r2SCAN gives Sn on Ga's site with added H near the interface of amorphous SiO2 on β-Ga2O3(-201) (2.6 Å inside β-phase Ga2O3 from interface #1) (remark: one site in one model; its depth differs with its charge; not checked against measurements) a binding energy (positive if bound) relative to a free H atom (charge +1 before and after) of 1.41 eV.
HSE06 predicts that a Si DB (N_3 back-bonds) with added H, Si3N4 on polar GaN, near-interface (depth 1.0 Å in a-Si3N4 from interface 2 with the N face (000-1) of GaN) (remark: one site in one model; a lower structure may be missing; a form with H as a separate proton is probably lower; not checked against measurements) has a binding energy (positive if bound) relative to a free H atom (charge 0 before and after) of 3.95 eV, a binding energy (positive if bound) relative to a free H atom (Fermi level at the VBM of GaN) of 0.89 eV and a binding energy (positive if bound) relative to a free H atom (Fermi level at mid-gap of GaN) of 2.49 eV.
HISS gives the N_2O≡Si• dangling bond with added H, near the Si2N2O/Si(001) interface (at a depth of 3.4 Å in amorphous Si2N2O from interface 2) (remark: one site in one model; a lower structure may be missing; a form with H as a separate proton is probably lower; not checked against measurements) a binding energy (positive if bound) relative to a free H atom (charge 0 before and after) of 3.80 eV and a binding energy (positive if bound) relative to a free H atom (Fermi level at the VBM of Si) of 1.81 eV.
HSE06 predicts that H at an O vacancy near the interface of amorphous Al2O3 with ZnO(11-20) (at a depth of 0.5 Å in amorphous Al2O3 from interface 1) (remark: one site in one model; a lower structure may be missing; the passivant doesn't stay bonded at the defect; its depth differs with its charge; not checked against measurements) has a binding energy (positive if bound) relative to a free H atom (Fermi level at the VBM of ZnO) of 4.77 eV, a binding energy (positive if bound) relative to a free H atom (Fermi level at mid-gap of ZnO) of 3.50 eV and a binding energy (positive if bound) relative to a free H atom (Fermi level at the CBM of ZnO) of 2.24 eV.
r2SCAN predicts that a Si dangling bond (backed by three Si, a centre of the Pb family) with added H near the interface of SiO2 on Si(001), model 2 (1.3 Å from interface 2 on the Si side) (remark: one site in one model; a lower structure may be missing; the same calculation in HSE06 missed its lab check) has a binding energy (positive if bound) relative to a free H atom (charge 0 before and after) of 3.41 eV, a binding energy (positive if bound) relative to a free H atom (Fermi level at the VBM of Si) of 3.41 eV, a binding energy (positive if bound) relative to a free H atom (Fermi level at mid-gap of Si) of 3.41 eV and a binding energy (positive if bound) relative to a free H atom (Fermi level at the CBM of Si) of 3.14 eV.
r2SCAN predicts that missing O atom with H added, near the boundary of amorphous ZrO2 on amorphous Al2O3 (at a depth of 0.1 Å in amorphous Al2O3 from interface 1) (remark: one site in one model; a nearby site is lower; a lower state of another sort isn't counted; not checked against measurements) has a binding energy (positive if bound) relative to a free H atom (charge 0 before and after) of 3.58 eV.
HISS predicts that oxygen-vacancy–hydrogen complex near the amorphous SiO2/amorphous InGaZnO4 interface (model no. 2) (at a depth of 3.2 Å in amorphous InGaZnO4 from interface 1) (remark: one site in one model; the defect moves or rebonds away from this site; an unsure charge correction; a lower structure may be missing; the passivant doesn't stay bonded at the defect; includes a wider rearrangement of the stack; not checked against measurements) has a binding energy (positive if bound) relative to a free H atom (charge +2 before and after) of 1.11 eV, a binding energy (positive if bound) relative to a free H atom (Fermi level at the VBM of amorphous InGaZnO4) of 5.72 eV and a binding energy (positive if bound) relative to a free H atom (Fermi level at mid-gap of amorphous InGaZnO4) of 3.94 eV.
HISS predicts that a Si dangling bond (backed by two Si and one O) with added H near the interface of HfSiO4 on Si(001) (0.6 Å into the Si from interface 2, the lower (001) face of Si against HfSiO4) (remark: one site in one model; a lower structure may be missing; the same calculation in HSE06 missed its lab check) has a binding energy (positive if bound) relative to a free H atom (charge 0 before and after) of 3.58 eV, a binding energy (positive if bound) relative to a free H atom (Fermi level at the VBM of Si) of 3.10 eV, a binding energy (positive if bound) relative to a free H atom (Fermi level at mid-gap of Si) of 3.58 eV and a binding energy (positive if bound) relative to a free H atom (Fermi level at the CBM of Si) of 3.58 eV.